## OH-terminated amorphous InGaZnO4 (6.9 OH nm⁻²), surface O atom (bonded to 2 Ga, and to Sn of the adsorbate; 1.6 Å below the adsorbate-free surface's top heavy atom) beside the adsorbed product of the step O-Sn(NMe2)3* + H2O → O-Sn(NMe2)2(OH)* + HNMe2 (earlier: Sn(NMe2)4 binds at O-H and loses NMe2 as HNMe2), adsorbed at an areal density of 0.86/nm²
r²SCAN+rVV10 results
remark: one small patch, and a learned potential made the glass; the surface is metastable, as it has a lower form; the product may have lower forms
shortest O–Ga bond length: 1.80 Å
largest bonded O–Ga distance: 1.86 Å
oxygen–tin bond distance to the adsorbate: 2.22 Å

## pristine (010) facet of β-phase Ga2O3, surface O atom (bonded to 2 Ga, and to C of the adsorbate; 0.1 Å above the adsorbate-free surface's top heavy atom) beside intact adsorbed Mo(CO)6, adsorbed at an areal density of 0.73/nm²
r²SCAN+rVV10 results
remark: the surface is metastable, as it has a lower form
shortest O–Ga bond length: 1.98 Å
largest bonded O–Ga distance: 2.10 Å
oxygen–carbon bond distance to the adsorbate: 1.34 Å